Computed values

PBEsol gives HfTa<sub>2</sub>NbC<sub>4</sub> (R3m, #160) (using the HfTa<sub>2</sub>VC<sub>4</sub> cell parameters) a DOS near E<sub>F</sub> (about ±0.2 eV) of 0.279 states/eV per atom.

PBEsol gives Sr<sub>2</sub>VSnS<sub>6</sub> (P-3m1, #164) (under 6 GPa pressure) a DOS near E<sub>F</sub> (about ±0.2 eV) of 0.302 states/eV per atom, an electron spin polarization in an energy window around E<sub>F</sub> of 83.43 % and a maximum local spin moment of 0.998 μ_B.

LAK predicts that TaMoN2 (P3m1) has a DOS near E<sub>F</sub> (about ±0.2 eV) of 0.533 states/eV per atom.

PBEsol gives GaAl (Cm) a DOS near E<sub>F</sub> (about ±0.2 eV) of 0.390 states/eV per atom.

PBE predicts that Ni4SiGe3 (Pm) (+1% biaxial strain in the (010) plane) has a DOS near E<sub>F</sub> (about ±0.2 eV) of 0.333 states/eV per atom and a mean in-plane normal stress in the tension-positive convention of 1.542 GPa.

PBE predicts that SrCuP (P6<sub>3</sub>/mmc, #194) (remark: doubtful) has a DOS near E<sub>F</sub> (about ±0.2 eV) of 0.087 states/eV per atom.

LDA gives AgSnAs (P4<sub>2</sub>/mmc, #131) (using the AgPbAs cell parameters) a DOS near E<sub>F</sub> (about ±0.2 eV) of 0.301 states/eV per atom.

rev-vdW-DF2 predicts that Ni<sub>2</sub>OSBr<sub>2</sub> (Pmm2, #25) has a DOS near E<sub>F</sub> (about ±0.2 eV) of 0.478 states/eV per atom, an electron spin polarization in an energy window around E<sub>F</sub> of 16.47 % and a maximum local spin moment of 0.372 μ_B.